{"compound": "ordered W₀.₂₅Mo₀.₇₅Se₀.₅S₁.₅", "space_group": "P-6m2", "method": "r2SCAN+rVV10", "m* of holes parallel to the (001) plane [m_0]": 0.57, "c-axis hole effective mass [m_0]": 12}
{"compound": "In₃TeCl₇", "space_group": "Cm", "method": "r2SCAN+rVV10", "mh* along b [m_0]": 0.80, "effective mass of holes at 5° to the a-axis [m_0]": 1.9, "hole eff. mass (5° from ab-plane normal) [m_0]": 4.3}
{"compound": "NaAgFeF₆", "space_group": "P4₂nm", "method": "r2SCAN+U", "m* of holes parallel to the (001) plane [m_0]": 5.0}
{"compound": "Cs₂Er₂NpSe₆", "space_group": "C2/m", "method": "r2SCAN+rVV10", "effective mass of holes at 3° to the a-axis [m_0]": 2.3, "mh* along b [m_0]": 11, "hole eff. mass (3° from ab-plane normal) [m_0]": 29}